Computed values

compound	system	functional	remark	result
surface-hydroxylated m-HfO2(-111) (2.3 OH_t and 2.3 OH_br per nm²)	surface O atom (bonded to Hf, and to Hf of the adsorbate; accepting an H bond from O; level with the adsorbate-free surface's top heavy atom) beside the adsorbed product of the step O-H* + Hf(NEtMe)4 → O-Hf(NEtMe)3* + HNEtMe, surface coverage 0.76 nm⁻²	r2SCAN ΔSCF on r2SCAN+rVV10 geometries	its lab check passed, but had no case like this; the product may have lower forms	core-level O 1s binding energy (from the vacuum level of the adsorbate-free surface, calibrated to one measured line) 534.95 eV; core-level O 1s binding-energy shift (relative to the substrate's own line) -0.25 eV; initial-state part of the O 1s shift (relative to the substrate's own line) -0.26 eV; final-state (screening) part of the O 1s shift (relative to the substrate's own line) 0.01 eV
α-cristobalite SiO2(101) with 4.9 single silanols per nm²	surface O atom (bonded to Si, and to Mo of the adsorbate; 0.3 Å below the adsorbate-free surface's top heavy atom) beside the adsorbed product of the step O-Mo(NtBu)2(NMe2)* + H → O-Mo(NtBu)2* + HNMe2 (earlier: Mo(NtBu)2(NMe2)2 binds at O-H and loses NMe2 as HNMe2), coverage 0.61 per nm²	HSE06 ΔSCF on r2SCAN+rVV10 geometries	its lab check passed, but had no case like this; the product may have lower forms	core-level O 1s binding energy (from the vacuum level of the adsorbate-free surface, calibrated to one measured line) 536.52 eV; core-level O 1s binding-energy shift (relative to the substrate's own line) -1.43 eV
bare (0001) surface of α-Al2O3	O atom (bonded to Mo, and to Al of the surface) of intact adsorbed MoOCl4, surface coverage 0.73 nm⁻²	r2SCAN ΔSCF on r2SCAN+rVV10 geometries	its lab check passed, but had no case like this; partly dissociated, with a bond stretched by over 18%; a bond of the surface opens; less sure, as electrons probably drifted into a level that the hole pulls down	core-level O 1s binding energy (from the vacuum level of the adsorbate-free surface, calibrated to one measured line) 537.37 eV; core-level O 1s binding-energy shift (relative to the substrate's own line) 2.03 eV; final-state (screening) part of the O 1s shift (relative to the substrate's own line) -1.44 eV
clean CoSi2(111) surface with Si–Co–Si trilayer termination	O atom (bonded to 2 Si of the surface; one of 2 alike) of reacted O2 (split into 2 × O (on Si)), surface coverage 0.91 nm⁻²	PBEsol ΔSCF on r2SCAN+rVV10 geometries	its lab check passed, but had no case like this; other products may be lower	core-level O 1s binding energy (from the Fermi level, calibrated to one measured line) 530.40 eV
Ru(0001) (clean surface)	O atom (in C5H7CuO2; bonded to C, and to Ru of the surface) of the adsorbed product of the step Cu(acac)2 → Cu(acac)* + acac*, surface coverage 0.99 nm⁻²	PBEsol ΔSCF on r2SCAN+rVV10 geometries	its lab check passed, but had no case like this; the product may have lower forms	core-level O 1s binding energy (from the Fermi level, calibrated to one measured line) 530.88 eV
amorphous HfO2 between TaN(001) electrodes with 4.8 more O per nm²	O atom (bonded to 3 Hf at 2.09 to 2.15 Å; 1.9 Å from the defect's centre; 4.3 Å into the amorphous HfO2 from the electrode's outer plane) at an O vacancy (3.8 Å into the amorphous HfO2 from the electrode's outer plane) in a stack	PBEsol ΔSCF on r2SCAN geometries	atoms' shifts narrowly missed their lab check; one small model of the interface; the stack has a lower, rebuilt form; the oxide's binding energies are probably too high	core-level O 1s binding energy (from the Fermi level, calibrated to one measured line) 531.73 eV
Ir(111), with a quarter layer of O in fcc hollows (2×2)	O atom (bonded to O, and to Ir of the surface) of intact adsorbed O2, coverage 0.98 per nm²	r2SCAN ΔSCF on r2SCAN+rVV10 geometries	-	core-level O 1s binding energy (from the Fermi level, calibrated to one measured line) 530.62 eV
clean NiSi(010) slab (Miller indices referred to the Pnma cell with b shortest)	O atom (bonded to 2 Si of the surface; one of 2 alike) of reacted O2 (split into 2 × O (on Si)), surface coverage 0.89 nm⁻²	PBEsol ΔSCF on r2SCAN+rVV10 geometries	its lab check passed, but had no case like this; the thin slab distorts; the surface is metastable, as it has a lower form; other products may be lower	core-level O 1s binding energy (from the Fermi level, calibrated to one measured line) 530.55 eV